{"compound": "Zr3Ga2", "space_group": "P4/mbm", "method": "r2SCAN", "density of states within about 0.2 eV of the Fermi level [states/eV per atom]": 1.051}
{"compound": "TiVCr2N4", "space_group": "Pmm2", "system": "under 4.5 GPa pressure", "method": "PBEsol", "remark": "doubtful", "density of states within about 0.2 eV of the Fermi level [states/eV per atom]": 0.453, "spin polarisation near the Fermi level [%]": -41.71, "largest spin moment on one atom [μB]": 2.126}
{"compound": "Hf3S4Te2", "space_group": "P3m1", "method": "r2SCAN+D3(BJ)", "density of states within about 0.2 eV of the Fermi level [states/eV per atom]": 0.191}
{"compound": "TiIrRhGa", "space_group": "I-4m2", "method": "r2SCAN", "density of states within about 0.2 eV of the Fermi level [states/eV per atom]": 0.254, "mean Fermi velocity [10⁵ m/s]": 6.947}
{"compound": "ZrAl3-type Pd3In", "space_group": "I4/mmm", "system": "+1% uniaxial strain parallel to [001]", "method": "WC", "remark": "doubtful: the average over energy may be far from the value at the Fermi level itself, and can even change the other way", "density of states within about 0.2 eV of the Fermi level [states/eV per atom]": 0.443}
{"compound": "HfZr5GaSb2", "space_group": "Amm2", "method": "r2SCAN+SOC", "density of states within about 0.2 eV of the Fermi level [states/eV per atom]": 0.335}
{"compound": "PdNi2Si2", "space_group": "I4/mmm", "system": "under 2 GPa pressure", "method": "r2SCAN", "density of states within about 0.2 eV of the Fermi level [states/eV per atom]": 0.579}
{"compound": "Ir5CuAl4", "space_group": "P4/mmm", "system": "biaxial ε_∥ = -1.5%, (001) plane", "method": "rMS-RPBEl", "density of states within about 0.2 eV of the Fermi level [states/eV per atom]": 0.289}